DFT results

With r2SCAN meta-GGA, we obtain for NaRa2O6Br in Fm-3m (on the lattice of NaRa2O6I) (remark: doubtful) a static k value of 14.0.

Calculations on cubic ordered Sr$_{0.25}$Ca$_{0.75}$O in #221 with r2SCAN meta-GGA yield a static k value of 18.2.

With r2SCAN+D3(BJ)-ATM, we obtain for bridgmanite (magnesium metasilicate) in #62 a static k value of 15.9. Experimentally, MgSiO3 (phase not stated) has a static permittivity of 6 (ceramic, at 1 MHz).

Calculations on monoclinic ordered InTa$_{0.5}$Nb$_{0.5}$O$_{4}$ in #3 (-0.75% biaxial strain in the (010) plane) with r2SCAN meta-GGA yield a static k value of 17.9.

Calculations on Sr4TiSnO8 in C2/m with r2SCAN meta-GGA yield a static k value of 24.8.

With r2SCAN meta-GGA, we obtain for monoclinic BeCu$_{2}$BrCl$_{3}$ in #8 a static k value of 5.6.

Calculations on Sc6YBiO12 in R-3 with DFT (PBEsol) yield a static k value of 21.0.

Calculations on rhombohedral K$_{2}$CaPbBr$_{6}$ in #146 with DFT (PBEsol) yield a static k value of 8.9.

Calculations on cubic barium zirconium oxide with r2SCAN meta-GGA (remark: doubtful: two programs disagree under PBEsol) yield a static k value of 53.9. Experiment gives it a static permittivity of 43 (cubic perovskite).

With r2SCAN+D3(BJ)-ATM, we obtain for monoclinic GaAlS$_{3}$ in #9 a static k value of 8.6.

Calculations on rhombohedral Ag$_{2}$CaSnCl$_{6}$ in #146 with DFT (PBEsol) yield a static k value of 13.3.

Calculations on orthorhombic gallium(III) arsenate (GaAsO$_{4}$) in #65 (on the lattice of AlAsO4) with r2SCAN meta-GGA yield a static k value of 12.3.